{"compound": "L1₂ Al₃Sc Σ3 (112)[11̄0] symmetric tilt grain boundary with Ni replacing Al", "system": "0.61 solute atoms/nm²", "method": "r²SCAN", "remark": "not checked against measurements", "segregation energy relative to the equivalent site in bulk Al₃Sc (negative if bound), most stable site [eV]": -0.21}